## Sb3As5Te6 (#6)
r2SCAN results
E_f: 0.00 eV atom⁻¹

## Zr2Ru3NiGe3 (#38)
r2SCAN results
E_f: -0.53 eV atom⁻¹

## Sb3SeS2 (#1)
HSE06+D3(BJ) results
remark: doubtful: it includes the strain energy of another functional's geometry
E_f: -0.13 eV atom⁻¹

## GdInO3 (Pnma)
PBEsol results
E_f: -2.56 eV atom⁻¹

## In4Ga (#2)
PBEsol results
E_f: 0.02 eV atom⁻¹

## PtNi2Cu3Al6 (#107)
PET-OMat-S (machine-learned potential) results
E_f: -0.48 eV atom⁻¹

## Ag2HgSI2 (#36)
vdW-DF3-opt2 results
remark: doubtful: it includes the strain energy of another functional's geometry
E_f: -0.36 eV atom⁻¹

## Ta4V5WC5 (P3m1)
PBEsol results
E_f: -0.51 eV atom⁻¹

## CdGeBr4 (#12)
LDA results
remark: doubtful: it includes the strain energy of another functional's geometry
E_f: -0.98 eV atom⁻¹

## Ca10N4SeS3 (P1)
r2SCAN results
E_f: -1.55 eV atom⁻¹

## TiTa4Mn5 (#123)
PET-OMat-S (machine-learned potential) results
E_f: -0.30 eV atom⁻¹

## LiAlS2 (#122)
revTPSS results
remark: doubtful: it includes the strain energy of another functional's geometry
E_f: -1.32 eV atom⁻¹

## Mo3S2Se4 (#8), two-dimensional crystal, number of layers: 1
rVV10 results
E_f: -0.62 eV atom⁻¹

## Pd8AuIn2 (#12)
r2SCAN+SOC results
remark: doubtful: it includes the strain energy of another functional's geometry
E_f: -0.36 eV atom⁻¹

## Ge2SbSe3 (#11)
HSE06 results
remark: doubtful: it includes the strain energy of another functional's geometry
E_f: -0.13 eV atom⁻¹

## Pt3NiO8 (#166), two-dimensional crystal, number of layers: 1
rVV10 results
E_f: -0.57 eV atom⁻¹

## Mo3GeSi5 (Imm2)
r2SCAN-L results
remark: doubtful: it includes the strain energy of another functional's geometry
E_f: -0.28 eV atom⁻¹

## Cu4Al2InGaO8 (#12)
PBEsol results
E_f: -1.64 eV atom⁻¹

## Sc4Hf4CoIr3Cu4 (P-43m)
PBEsol results
E_f: -0.55 eV atom⁻¹

## RuCoCu (P-3m1)
PBEsol results
E_f: 0.19 eV atom⁻¹

## Zr3As2 (#62)
LDA results
remark: doubtful: it includes the strain energy of another functional's geometry
E_f: -1.16 eV atom⁻¹

## PdPbF6 (#166)
PET-MAD-S 1.6 (machine-learned potential) results
E_f: -1.94 eV atom⁻¹

## Hf2TaNbGe2 (#71)
PBEsol results
E_f: -0.65 eV atom⁻¹

## Sc2Co3Ga (#194)
PBEsol results
E_f: -0.48 eV atom⁻¹

## Co2ZnAl3 (#123)
r2SCAN results
remark: doubtful: it includes the strain energy of another functional's geometry
E_f: -0.37 eV atom⁻¹

## VPd6CuAu (Cm)
HSE06 results
remark: doubtful: it includes the strain energy of another functional's geometry
E_f: -0.26 eV atom⁻¹

## Na3GaI4 (#139)
PBEsol results
E_f: -1.17 eV atom⁻¹

## Ge2Mg2Se2STe (Cm)
HSE06 results
E_f: -0.68 eV atom⁻¹

## Ba2La2SiGe3 (#8)
PBEsol results
E_f: -0.73 eV atom⁻¹

## In5NP2Sb2 (R3m)
r2SCAN+SOC results
remark: doubtful: it includes the strain energy of another functional's geometry
E_f: -0.05 eV atom⁻¹

## Y2CS (#194)
r2SCAN+rVV10 results
remark: doubtful: it includes the strain energy of another functional's geometry
E_f: -1.61 eV atom⁻¹

## Mn2PAs (#31)
MACE-MPA-0 (machine-learned potential) results
E_f: -0.48 eV atom⁻¹